Calculated properties

ordered Hf₀.₅Zr₀.₅O₂ [Pc, monoclinic], Cr substitutional on Hf (Cr_Hf), net spin 1 μB at charge +1 and 2 μB at charge 0; HISS (remark: the host also self-traps holes; such values missed their lab check); E_opt (vertical), hole photoionization to the valence band from charge +1 2.63 eV
beta-Ga₂O₃, complex of an O vacancy and a Ti substitutional on Ga (V_O–Ti_Ga), on the Ga site with 6 O neighbours at a mean 2.00 Å and the O site with 4 Ga neighbours at a mean 2.01 Å, net spin 1 μB at charge +2 and 0 μB at charge +1, in a metastable form at charge +1; HSE06 (remark: one charge is never the lowest (negative U); it has rearranged away from the named sites; the pair isn't bound at some charges; such energies were too low in their lab check); vertical excitation energy from the defect level to the CBM, initial charge state +1 2.97 eV
α-quartz SiO₂ [P3₂21, trigonal], complex of an O vacancy and a Ge substitutional on Si (V_O–Ge_Si), net spin 1 μB at charge -1 and 0 μB at charge -2; DD-r2SCAN (remark: the same atoms are lower as another defect; such values missed their lab check); vertical excitation energy from the defect level to the CBM, initial charge state -2 2.83 eV; classical (Franck-Condon) emission energy for radiative hole capture at charge -2 7.75 eV
cubic Y2O3 [Ia-3], F on O's site, net spin 1 μB at charge 0 and 0 μB at charge -1, in a metastable form at charge -1; DD-r2SCAN (remark: a lower electronic state was found; such values missed their lab check); vertical excitation energy from the defect level to the CBM, initial charge state -1 1.39 eV
wurtzite GaN [P6₃mc, hexagonal], complex of a N interstitial and an In substitutional on Ga (Nᵢ–In_Ga), net spin 1 μB at charge 0 and 0 μB at charge -1; DD-r2SCAN (remark: the pair isn't bound at some charges; such values missed their lab check); vertical excitation energy from the defect level to the CBM, initial charge state -1 1.71 eV; classical (Franck-Condon) emission energy for radiative hole capture at charge -1 1.98 eV
bixbyite In₂O₃ [Ia-3, cubic], N substitutional on O (N_O), net spin 0 μB at charge +5 and 1 μB at charge +4; r²SCAN (remark: it has rearranged away from the named sites; an unsure charge correction; one charge would lose its carrier to a band; the same atoms are lower as another defect; the host also self-traps holes; such energies were too low in their lab check); E_opt (vertical), hole photoionization to the valence band from charge +5 0.61 eV
diamond cubic Si [Fd-3m], Au on Si's site next to Ga on Si's site, net spin 1 μB at charge -1 and 0 μB at charge -2; DD-r2SCAN (remark: such values missed their lab check); vertical excitation energy from the defect level to the CBM, initial charge state -2 0.18 eV; classical (Franck-Condon) emission energy for radiative hole capture at charge -2 0.97 eV
wurtzite AlN [P63mc], C on Al's site, net spin 1 μB at charge -2 and 0 μB at charge -3, in a metastable form at charge -2; HSE06 (remark: one charge is never the lowest (negative U); such energies were too low in their lab check); vertical excitation energy from the defect level to the CBM, initial charge state -3 1.98 eV; classical (Franck-Condon) emission energy for radiative hole capture at charge -3 3.61 eV
baddeleyite (ZrO₂), Ni substitutional on Zr (Ni_Zr), net spin 2 μB at charge +2 and 1 μB at charge +1, in a metastable form at charge +2; DD-r2SCAN (remark: the same atoms are lower as another defect; the host also self-traps holes; such values missed their lab check); E_opt (vertical), hole photoionization to the valence band from charge +2 2.00 eV
hexagonal La₂O₃, Ti substitutional on La (Ti_La), net spin 0 μB at charge +1 and 1 μB at charge 0; r²SCAN (remark: such energies were too low in their lab check); vertical excitation energy from the defect level to the CBM, initial charge state 0 1.89 eV
wurtzite BeO, B substitutional on Be (B_Be), net spin 0 μB at charge -3 and 1 μB at charge -4, in a metastable form at charge -4; DD-r2SCAN (remark: the same atoms are lower as another defect; an unsure charge correction; such values missed their lab check); vertical excitation energy from the defect level to the CBM, initial charge state -4 3.64 eV; classical (Franck-Condon) emission energy for radiative hole capture at charge -4 8.07 eV